double perovskite Ba2MgWO6 (space group Fm-3m) was studied in r2SCAN+U, where its net magnetization equals 0.00 Bohr magnetons per atom.
Within hybrid DFT (HSE06), barium gallium selenide (BaGa2Se4) (space group Cccm) is found to have a calculated energy band gap of 2.85 eV.
A neutral vacant oxygen site in zirconium tin oxide (Zr3SnO8) (space group P-1) (O-rich) was studied in DFT (r2SCAN), where its formation energy equals 4.35 eV.
Sr3GeO (space group Pnma) was studied in G₀W₀@r2SCAN (with r2SCAN's spin-orbit coupling added), where its calculated lowest direct G₀W₀ quasiparticle gap including SOC equals 0.96 eV and its calculated offset of the smallest direct gap above the band gap in G0W0 with SOC equals 0.00 eV.
The (112) surface of Hg3InI4 (space group Cmcm) was studied in r2SCAN+rVV10, where its surface formation energy equals 0.19 J m⁻².
Within HSE06+D3, monoclinic GaTe (space group C2/m) is found to have a net magnetization of 0.00 Bohr magnetons per atom.
Within DFT (r2SCAN), the (010) face of Ti-Ta-Mo compound TiTa2Mo (space group Immm) is found to have a surface formation energy of 2.43 J m⁻².
The (0001) face of magnesium bismuth nitride (Mg2BiN) (space group R-3m) was studied in DFT (r2SCAN), where its surface formation energy equals 0.76 J m⁻².
yttrium bismuth telluride (YBiTe3) (space group P2_1/m) was studied in a fit to the RPA's screening (on r2SCAN's bands), where its screening wave vector equals 1.16 Å⁻¹.
Within RPBE, the (110) surface of Nb3Al2C (space group P4132) is found to have an oxygen adsorption energy calculated with the RPBE functional of -1.775 eV.
Cu15Mg8Ge8NbTe32 (space group I-4) was studied in r2SCAN+rVV10 (remark: the magnetic order is undecided), where its net magnetization equals 0.02 Bohr magnetons per atom.
Within DFT (r2SCAN), the (201) face of neodymium rhodium phosphide (NdRh2P2) (space group P4/nmm) is found to have a surface formation energy of 1.20 J m⁻².
lanthanum copper oxide (LaCuO3) (space group R-3c) was studied in r2SCAN+rVV10, where its E_f equals -2.34 eV/atom.
barium nickel tin fluoride (Ba8Ni7SnF32) (space group P1) was studied in r2SCAN+U, where its D_calc equals 5.15 g/cm³ and its energy above the convex hull of competing phases equals 24 meV atom⁻¹.
Potassium in an interstitial position in gadolinium titanium oxide (Gd2TiO5) (space group Pnma) was studied in DFT (r2SCAN) (remark: may include the filling of a band), where its binding energy of an extra potassium atom to the host lattice equals -1.87 eV and its insertion voltage for a single K atom equals -1.87 V.
Within DFT (r2SCAN), the Tb-Mg-Ni compound TbMgNi (space group Cmcm) is found to have a cell volume per atom of 21.1 Å3/atom.